DFT results

With PBE+D3(BJ), we obtain for a freestanding sheet of InGaO2 (R3m) (3 layers thick) (remark: doubtful) a work function Φ of 5.4 eV.
With SevenNet-0 (machine-learned potential), we obtain for CaZn2Sb2 (P-3m1) a heat of formation of -0.5 eV atom⁻¹.
Calculations on Mn substituting for W in hexagonal WSi2 (P6222) (1 in 9) with r2SCAN+rVV10 yield an energy of substitution of 0.6 eV.
Calculations on MgVF5 (C2/c) with DFT-PBEsol yield a heat of formation of -3.1 eV atom⁻¹.
Calculations on the (100) facet of RuNiGe2 (P2_1) (4.7 Å thick film) with PET-OMat-S (machine-learned potential) yield an E_surf of 1.3 J m-2.
With DFT-PBEsol, we obtain for PtPdTe4 (P2_1/c) a volume per atom of 24 Å3/atom.
With PBE+D3(BJ), we obtain for Sb(W) in WVS4 (P-6m2) (1/4 substitution) a DOS near E_F (about ±0.4 eV) of 0.428 states/eV per atom, a degree of spin polarisation around E_F of -16.81 %, a net μ_spin per cell of 2.702 Bohr magnetons and a largest on-site spin moment of 0.604 Bohr magnetons.
Calculations on the (11-20) facet of In3GaN3As (P3m1) (8.9 Å thick film) with r2SCAN+rVV10 (remark: doubtful) yield a work function Φ of 4.3 eV.
With DFT-PBEsol, we obtain for the (010) facet of In3AlGaP5 (Cm) (8.1 Å thick film) an E_surf of 0.8 J m-2.
Calculations on a freestanding sheet of Ga2TeSe (R3m) (3 layers thick) with r2SCAN+D3(BJ) (remark: doubtful) yield an ionization potential of 4.6 eV.
Calculations on a sheet of ScSb3SeTe5 (Cm) (2 layers) with DFT (LDA) (remark: doubtful) yield an electron affinity χ of 4.1 eV.
Calculations on Bi substituting for Ge (site 1 of 2) in SnGe2SiO8 (Cmm2) (1 in 4) with HSE06+D3(BJ) yield a calculated maximum gap around the Fermi energy of 1.261 eV and a calculated ε(lowest unoccupied) − ε(highest occupied) of 0.000 eV.
Calculations on Mo2WGeSi5 (Cm) with PET-OMAD-S (machine-learned potential) yield a Hill-averaged shear modulus G_H of 155.9 GPa, a Hill-averaged Young's modulus of 371.6 GPa, a highest phonon frequency at q = 0 for the cell used in the calculation of 416.2 cm-1 and a formation energy referenced to the Cm phases of W3GeSi5 and Mo3GeSi5 of -4.779 meV per atom.
With HSE06@PBE, we obtain for the (010) facet of Ga3PAs2 (Imm2) (12.0 Å thick film) an ionization potential of 5.4 eV.
Calculations on the (010) facet of SnGe2Te3 (Cm) (6.5 Å thick film) with HSE06@PBE yield an ionization potential of 5.0 eV.
With DFT-PBEsol, we obtain for Hf(Ti) in baddeleyite-type TiO2 (P2_1/c) (1/8 substitution) (remark: doubtful) an energy of substitution of -1.4 eV.
Calculations on the (001) facet of Hf2TiN3 (I4/mmm) (20.2 Å thick film) with DFT-PBE yield a work function Φ of 2.3 eV.
Calculations on the (010) facet of GaAl3As4 (Cm) (8.0 Å thick film) with DFT-r2SCAN (remark: doubtful: it includes the strain energy of another functional's geometry) yield an E_surf of 0.7 J m-2.
Calculations on the (100) surface of TaRe (Cmmm) (6.3 Å film) with DFT (LDA) yield a work function Φ of 4.3 eV.
With DFT-PBEsol, we obtain for Sn4GeC3 (P-43m) a calculated density of 6.475 g/cm^3, a mean NN distance of 2.275 angstrom, a lattice parameter a of 5.309 angstrom, an average distance d_avg from Ge to the 4 nearest atoms of 2.475 angstrom and an average distance d_avg from C to the 4 nearest atoms of 2.246 angstrom.
Calculations on HfTi2SnO8 (P3m1) with DFT-PBE (remark: doubtful) yield a direction-averaged hole mass m_h (harmonic mean) of 1.587 m₀.
With HSE06@PBE, we obtain for the (0001) facet of quartz (SiO2) (P3_221) (10.9 Å thick film) an ionization potential of 9.7 eV. Experimentally, SiO2 (amorphous) has an ionisation energy of 9.4 eV.
With DFT-r2SCAN, we obtain for Zr substituting for Hf in Hf2CSn MAX phase (P63/mmc) (25% Zr) a DOS near E_F (about ±0.4 eV) of 0.338 states/eV per atom.
Calculations on In(i)^0 in In5P3AsSb (Cm) (30-atom cell, μ_i = μ_i(pure element)) with optB88-vdW (remark: doubtful: it includes the strain energy of another functional's geometry) yield a defect formation energy of 2.2 eV.